Computed values

H2 molecule at an interstitial site in amorphous InGaZnO with an In:Ga:Zn ratio of 1:1:2, average over void-adjacent sites, E_F = E_C, referenced to gas-phase H2 / HSE06 (relaxed in HSE06) (remark: a learned potential made the glass; not checked against measurements) / formation energy (charge 0, where H2 stays whole) 0.21 eV
amorphous In-Ga-Zn-O (In:Ga:Zn = 2:1:3), O atom (bonded to 1 In, 2 Ga and 1 Zn; 2.77 Å from the defect) at an O vacancy holding one H (charge +1; as H on metal; the missing O was bonded to 2 In and 1 Zn; nearest metals Zn at 1.8 Å, In at 2.0 Å, In at 2.3 Å, In at 3.3 Å and Zn at 3.5 Å) / DFT-r2SCAN (remark: not checked against measurements; a learned potential made the glass; without the cell's charged background, about 0.2 eV higher per unit of positive charge; with the core hole its sign may differ) / initial-state O 1s binding-energy shift (relative to its element's mean in the defect-free film) 0.39 eV / initial-state O 1s binding-energy shift (relative to the same atom without the defect) -0.06 eV
Ca-substituted m-phase Hf0.5Zr0.5O2 (P21/c) with a Ca cation fraction of 6.25% and a compensating O-vacancy fraction of 3.12%, epitaxial constraint: polar phase (001), biaxial strain 0%, orientation of lowest energy for this phase, 1 SQS, Hf15Zr15Ca2O62 / r²SCAN+rVV10 / mean Bader charge of Ca 1.58 e / mean Bader charge of Hf 2.71 e / mean Bader charge of Zr 2.67 e / mean Bader charge of O -1.35 e
amorphous Al2O3 with 7.2 OH per nm², reaction CHO2* + H* → H2 + CO2* at a full inhibitor layer of HCOOH (bound by HCOOH + OH* → CHO2* + H2O; 4.5 per nm²), 1.11 nm² cell / transition-state theory on optB88-vdW//r²SCAN+rVV10 (remark: r2SCAN+rVV10 missed its lab check on layers' densities and losses; a product that is written as adsorbed lies loose; one patch of a glass that a learned potential made; other bonds change too; the initial surface has a lower form; the loss may only thin the layer; the slab has a lower form; with estimated vibrations) / log10 of the net rate per site in s⁻¹, ignoring competing reactions (150 °C) -8.8 / log10 of the net rate per site in s⁻¹, ignoring competing reactions (250 °C) -4.6 / log10 of the net rate per site in s⁻¹, ignoring competing reactions (350 °C) -1.7 / log10 of the net rate per site in s⁻¹, ignoring competing reactions (450 °C) 0.4
alpha-quartz SiO2 (P3221), substitutional carbon on the oxygen site adjacent to substitutional phosphorus on the silicon site (CO–PSi), charge 0, spin 1/2, about C1 symmetry, nucleus: Si with 3 O at 1.62 to 1.63 Å and 1 C at 1.77 Å, 1.77 Å from the atom with the most spin / DFT-HSE06 (remark: the isotropic part lacks core polarization) / principal ²⁹Si hyperfine value (smallest in size) 42.3 MHz / principal ²⁹Si hyperfine value (middle in size) 47.9 MHz / principal ²⁹Si hyperfine value (largest in size) 49.4 MHz
β-Si3N4, substitutional iron on the silicon site (FeSi), q = -2, 4 unpaired e⁻, directional avg., excl. free-carrier scattering / HSE06 (partly with r²SCAN force constants) + T-matrix and Boltzmann transport (remark: the same calculation in r2SCAN missed its lab check on dopants that give free carriers; the defect's scattering is probably a little low; leaves out scattering by the defect's spin or reorientation; may not be converged in the phonon mesh; rough, as it's largely extrapolated to long waves; this method makes the pure crystal's conductivity far too high) / lattice thermal conductivity at 300 K (1e21 defects/cm³) 27.6 W/(m K)
the reaction CH4* → CH3* + H* on Ru/Si-terminated CsCl-type RuSi(110) / optB88-vdW//rev-vdW-DF2 (remark: not checked against measurements) / reaction energy (each species adsorbed separately) 0.59 eV
amorphous form of InGaZnO4, Zn atom (neighbours O at 1.89, 1.94 and 2.08 Å; H at 1.66 Å; nearest metal Zn at 2.98 Å; 1.66 Å from the defect) at an O vacancy holding one H (charge -1; as H on metal; the missing O was bonded to 1 In and 3 Zn; nearest metals Zn at 1.7 Å, Zn at 1.9 Å, Zn at 2.6 Å, In at 3.1 Å and Ga at 3.3 Å) / r²SCAN ΔSCF (remark: not checked against measurements; a learned potential made the glass; metals trap two of the electrons, and in HSE06 such forms are almost never as stable as charge +1; without the cell's charged background, about 0.2 eV higher per unit of positive charge) / core-level Zn 2p binding-energy shift (relative to its element's mean in the defect-free film) -0.01 eV
bare W(110), ZrCl4 adsorbed on a full inhibitor layer of butanethiol (bound by BuSH → C4H9* + S* + ½ H2; 2.7 per nm²), less one molecule per cell,, 1.48 nm² cell / transition-state theory on r²SCAN+rVV10 (remark: not checked against measurements; with estimated vibrations) / Arrhenius activation energy of molecular desorption (250 °C) 2.46 eV / log10 of the prefactor of molecular desorption in s⁻¹ (250 °C) 17.7 / log10 of the rate constant of molecular desorption in s⁻¹ (150 °C) -11.7 / log10 of the rate constant of molecular desorption in s⁻¹ (250 °C) -6.0 / log10 of the rate constant of molecular desorption in s⁻¹ (350 °C) -2.2
reaction Co(iPr-dad)* → Co(CH3CH(CH3)NCHCHNC(CH3)CH3)* + H* on Al/Co-terminated CoAl(110), iPr-dad: 1,4-diisopropyl-1,4-diazabutadiene / optB88-vdW//rev-vdW-DF2 (remark: this method puts whole depositions too far uphill) / reaction energy (each species adsorbed separately) -0.30 eV
hexagonal GeO2, substitutional phosphorus on the oxygen site (PO) / DFT-r2SCAN / unpaired electrons (charge +5) 0.0 / unpaired electrons (charge +4) 1 / unpaired electrons (charge +3) 0.0 / unpaired electrons (charge +1) 0.0 / unpaired electrons (charge 0) 1 / unpaired electrons (charge -1) 0.0
a shorted capacitor of tetragonal (P4mm) KNbO3 (001) between RuO2-ended SrRuO3(001) electrodes, 17 cation planes thick, ending in KO, cubic perovskite SrRuO3 strained to fit the film, abrupt single-domain model, planes counted from the interface that the polarization points away from / r²SCAN+rVV10 (remark: not checked against measurements) / density of states at the Fermi level in cation plane 13 1.7e-05 per eV per cation / density of states at the Fermi level in cation plane 14 0.0024 per eV per cation / density of states at the Fermi level in cation plane 15 0.00090 per eV per cation / density of states at the Fermi level in cation plane 16 0.038 per eV per cation / density of states at the Fermi level in cation plane 17 0.017 per eV per cation
pseudomorphic Ta film on Au(111), 2 ML film / r²SCAN+rVV10 / work function 5.07 eV / shortest distance from the first layer to substrate Au 2.85 Å / Bader charge per atom of the first layer 0.47 e / magnitude of the top layer's Hirshfeld spin moment per atom 0.00 μB / top layer's d-band centre relative to the Fermi level 1.21 eV
adsorbate-free rutile-type TiO2(110), top Ti atom (originally bonded to 5 O) carrying 1 tfac (the surface has 1 H on its O atoms; tfac = trifluoroacetylacetonate), 1.15 nm² surface cell / r²SCAN+rVV10 (remark: sensitive to the slab's thickness) / Bader charge of the Ti atom 2.39 e / total Bader charge of the ligands -0.61 e / outward displacement of the Ti atom 0.19 Å / length of the Ti atom's shortest bond to the surface 1.93 Å / number of the Ti atom's remaining bonds to the surface 5
first intermediate in the aqueous cleavage of the Si-O bond of Si(OH)3-OSiH3 (a cluster model of SiO2) by HF with HCl, 3 further explicit waters, etchant at 1 mol/L, its parts already together, associative path; at this point: adduct / ωB97M-V/SMD//B3LYP-D4 / Si-O Wiberg bond order (bond to the leaving group) 0.68 / intrinsic atomic orbital charge on the central Si 1.93 e / intrinsic atomic orbital charge on the leaving O -1.02 e / Si-F Wiberg bond order (new bond) 0.48
clean Cu(111) surface, O atom (in Cl2OP; bonded to P, and to Cu of the surface) of reacted POCl3 (split into Cl2OP (on Cu) and Cl (on Cu)), θ = 1.14 nm⁻² / r²SCAN+rVV10 (remark: other products may be lower) / bond length O-P 1.52 Å / bond length O-Cu (to the surface) 2.07 Å / height above the adsorbate-free surface's top heavy atom 2.1 Å
an isolated pair of neutral Ar and Rb atoms, lowest electronic state found, relative to the separate atoms / scalar-relativistic r²SCAN (remark: not checked against measurements) / interaction energy (3 Å apart) 0.187 eV / interaction energy (3.25 Å apart) 0.090 eV / interaction energy (3.5 Å apart) 0.050 eV
an isolated pair of neutral Rb and Sn atoms, lowest electronic state found, relative to the separate atoms / scalar-relativistic PBE0 (remark: not checked against measurements) / interaction energy (2.2 Å apart) 2.991 eV / interaction energy (2.4 Å apart) 1.126 eV / interaction energy (2.6 Å apart) -0.130 eV / interaction energy (2.8 Å apart) -0.845 eV
C2H6 adsorbed on Si(110), with one H on each top Si atom, coverage 0.80 per nm², intact / r²SCAN+rVV10 / net Bader charge on the adsorbate -0.01 e / vacuum level shift on adsorption -0.04 eV
CH2CNC* on Rh(111) / RPBE//rev-vdW-DF2 (remark: the same calculation in rev-vdW-DF2 missed its lab check) / formation energy (against CH4(g), NH3(g) and H2(g)) 5.67 eV
wurtzite Al0.67Sc0.33N with Zn on 12.5% of the cation sites and compensating vacancies on 4.17% of the N sites, zero stress, one Al26Sc16Zn6N46 special quasirandom structure (SQS) / r²SCAN+rVV10 (remark: not checked against measurements) / lattice constant a 3.311 Å / lattice constant c 4.945 Å
dissociation of adsorbed C2H5 into adsorbed CH3 and CH2 on the Si-terminated TaSi2(10-12) surface / optB88-vdW//rev-vdW-DF2 (remark: the same calculation in rev-vdW-DF2 missed its lab check) / activation barrier from the adsorbed reactant 1.84 eV
the aqueous cleavage of the Si-Si bond of SiH3-SiH3 (a cluster model of silicon) by HCl, 3 further explicit waters, etchant at 1 mol/L, its parts already together, direct path with no adduct / DLPNO-CCSD(T)/CBS//B3LYP-D4 plus ωB97M-V/SMD solvation (remark: this method missed its lab check; the change with temperature is unreliable) / log10 of the Eyring rate per bond in s⁻¹ (80 °C, 1 mol/L of preassociated etchant) -8.5
cubic GaP (F-43m), S solute atom at an P lattice site, coherent TB on (111),, rotation-type twin, net charge +1, vs. the equivalent bulk site on whichever side of the polar fault is lower in energy / HSE06 on r²SCAN geometries (VASP) (remark: not checked against measurements; uncertain by about 0.005 eV from the potential step across the fault) / site energy (1.2 Å from the fault's middle towards the cation face, in hexagonal stacking) -0.017 eV / site energy (2.0 Å from the fault's middle towards the anion face, in cubic stacking) 0.003 eV
otherwise H-covered 4H-SiC(000-1), reaction SiH3* → SiH3(g) (desorption of a radical) at a surface C atom, a neighbouring C bears H, 0.98 nm² cell / rev-vdW-DF2//r²SCAN+rVV10 (remark: not checked against measurements) / desorption energy 3.97 eV
the gas-phase silylation Ru(acac)2(CO)2 + Si2H6 → Ru(SiH3)(acac)(CO)2 + SiH3OC(CH3)(CHC(CH3)(O)), acac: acetylacetonate / ωB97M-V//ωB97X-D3(BJ) (remark: not checked against measurements; part of the path wasn't followed, so the barrier may be higher; a far lower saddle may exist) / activation enthalpy at 298 K (from separated reactants, singlet path) 126.1 kJ/mol
gaseous Ru(CO)4, name: tetracarbonylruthenium / binary-encounter-Bethe (BEB) theory on Hartree-Fock orbitals with an ωB97M-V threshold (remark: not checked against measurements; Hartree-Fock's electronic state may differ from DFT's) / total electron-impact ionization cross section at 10 eV 0.359 Å² / total electron-impact ionization cross section at 12 eV 1.03 Å² / total electron-impact ionization cross section at 15 eV 2.13 Å² / total electron-impact ionization cross section at 20 eV 4.24 Å² / total electron-impact ionization cross section at 30 eV 8.92 Å² / total electron-impact ionization cross section at 50 eV 13.4 Å²
interstitial Ru in amorphous Ta3N5, net charge 0, mean of per-cell minimum-energy sites / HSE06 on r²SCAN geometries (remark: not checked against measurements; a learned potential made the glass; charge or spin leaves the guest in some cells; the glass settled further in some cells) / solution energy (against a free Ru atom) -5.02 eV
zinc-blende InSb (F-43m), W on In's site / r²SCAN+rVV10 with HSE06 band edges (remark: a further charge may be stable; this method missed its lab check) / highest stable charge 1 e / lowest stable charge 0.00 e
CH3CHCH2 on Hf/N-terminated HfN(100) / rev-vdW-DF2 (remark: this method missed its lab check on binding energies; the program warned about an electronic state) / harmonic free energy of adsorption at 10 Pa (200 °C) 0.30 eV / harmonic free energy of adsorption at 10 Pa (300 °C) 0.57 eV / harmonic free energy of adsorption at 10 Pa (400 °C) 0.83 eV
supported Ir3 cluster on the bare (10-10) facet of ZnO in the wurtzite (B4) structure, energetically best mounded or standing shape / r²SCAN+rVV10 / shortest Ir-Ir distance within the cluster 2.35 Å / shortest distance to a surface O atom 2.02 Å / net Bader charge on the cluster 0.13 e / net Hirshfeld spin moment on the cluster 2.7 μB / adhesion energy against the free cluster frozen in this shape (positive if bound) 5.14 eV
gaseous BH, name: boron monohydride / r²SCAN-D4//ωB97X-D3(BJ) (remark: not checked against measurements; more diffuse functions might bind the anion more) / adiabatic electron affinity 0.53 eV / anion vertical detachment energy 0.51 eV